Computed values

Co2C [Pnnm], +1.6% uniaxial strain along [001] by SevenNet-l3i5 (machine-learned potential) -> strain energy 1.387 meV atom⁻¹, axial stress under uniaxial loading (tensile positive) 3.095 GPa
CaCu5-type Co5Y, [11-20], [1-100] shear strain component = +1.5% by PET-OMat-S (machine-learned potential) -> strain energy 0.453 meV atom⁻¹, stress in shear 0.696 GPa
GaIn5P3Sb3 [P3m1], uniaxial strain ∥ [0001]: -1.2% by PET-MAD-S 1.6 (machine-learned potential) -> strain energy 1.169 meV atom⁻¹, axial stress under uniaxial loading (tensile positive) -1.067 GPa
cubic CaSiO3 perovskite [Pm-3m], -2.25% biaxial strain in the (001) plane, other dimensions held by rigid-ion Morse (force field) -> strain energy 16.58 meV atom⁻¹, mean biaxial stress (tension positive) -12.99 GPa
YbPt5 [P6/mmm], +0.8% uniaxial strain along [0001] by MACE-MPA-0 (machine-learned potential) -> strain energy 0.875 meV atom⁻¹, axial stress under uniaxial loading (tensile positive) 1.904 GPa
ReSTe [F-43m], +3% biaxial strain parallel to (111), zero out-of-plane strain by GGA-PBEsol -> strain energy 20.56 meV atom⁻¹, mean biaxial stress (tension positive) 4.872 GPa
nickel digermanide [Cmce], +2% biaxial strain parallel to (010), zero out-of-plane strain by MACE-MPA-0 (machine-learned potential) -> strain energy 9.006 meV atom⁻¹, mean biaxial stress (tension positive) 4.442 GPa
GeAsSe [Pnna], +2.25% biaxial strain parallel to (001), zero out-of-plane strain by r2SCAN+D3(BJ) -> strain energy 8.047 meV atom⁻¹, mean biaxial stress (tension positive) 2.242 GPa
InCuTiCl6 [P312], +1.5% biaxial strain in the (0001) plane by PET-OMAD-S (machine-learned potential) -> strain energy 1.316 meV atom⁻¹, mean biaxial stress (tension positive) 0.566 GPa
Cr2CoSe4 [C2/m], +3% biaxial strain parallel to (001), zero out-of-plane strain by MACE-MPA-0 (machine-learned potential) -> strain energy 14.70 meV atom⁻¹, mean biaxial stress (tension positive) 3.804 GPa
Hf5RhRu4 [P4/mmm], -1% biaxial strain in the (001) plane by GGA-PBEsol -> strain energy 4.515 meV atom⁻¹, mean biaxial stress (tension positive) -4.080 GPa
Al3Ga3N4P2 [P3m1], uniaxial strain ∥ [11-20]: -1.5% by PET-OMat-S (machine-learned potential) -> strain energy 1.839 meV atom⁻¹, axial stress under uniaxial loading (tensile positive) -2.774 GPa
Ni5Ti [Cmmm], -0.75% equibiaxial strain in (001) by MEAM (force field) -> strain energy 1.194 meV atom⁻¹, mean biaxial stress (tension positive) -2.213 GPa
Ti4Si3Ge [P2/m], +3% uniaxial strain along [100] by PET-OMAD-S (machine-learned potential) -> strain energy 1.575 meV atom⁻¹, axial stress under uniaxial loading (tensile positive) 1.485 GPa
α-Ti [P63/mmc], +0.5% biaxial strain in the (11-20) plane by PET-OMat-S (machine-learned potential) -> strain energy 0.859 meV atom⁻¹, mean biaxial stress (tension positive) 1.189 GPa
gamma-TaNO, +1.6% equibiaxial strain in (100) by r²SCAN -> strain energy 7.680 meV atom⁻¹, mean biaxial stress (tension positive) 5.870 GPa
cubic K2SnCl6 [Fm-3m], -0.75% uniaxial strain along [110] by GGA-PBEsol -> strain energy 0.199 meV atom⁻¹, axial stress under uniaxial loading (tensile positive) -0.167 GPa
gallium antimonide, -2.4% equibiaxial strain in (001) by LDA -> strain energy 9.539 meV atom⁻¹, mean biaxial stress (tension positive) -2.354 GPa
Si3GeC6 [Cm], +1.2% uniaxial strain along [100] by SevenNet-0 (machine-learned potential) -> strain energy 1.318 meV atom⁻¹, axial stress under uniaxial loading (tensile positive) 3.639 GPa
nickel germanide [C2/m], +0.5% equibiaxial strain in (001) by MACE-MPA-0 (machine-learned potential) -> strain energy 0.489 meV atom⁻¹, mean biaxial stress (tension positive) 1.141 GPa
anti-CdI2-type dititanium oxide [P-3m1], uniaxial strain ∥ [1-100]: -3% by CHGNet 0.3.0 (machine-learned potential) -> strain energy 2.622 meV atom⁻¹, axial stress under uniaxial loading (tensile positive) -2.384 GPa
C7H7ClO4 [P-1], +1.5% equibiaxial strain in (010) by rVV10 -> strain energy 0.274 meV atom⁻¹, mean biaxial stress (tension positive) 0.303 GPa
Cu3Sr2O5 [Immm], -2.25% equibiaxial strain in (001) by GGA-PBEsol (remark: doubtful) -> strain energy 8.684 meV atom⁻¹
CsCl-type RuTi, uniaxial strain ∥ [111]: -1.5% by MACE-MPA-0 (machine-learned potential) -> strain energy 2.373 meV atom⁻¹, axial stress under uniaxial loading (tensile positive) -3.529 GPa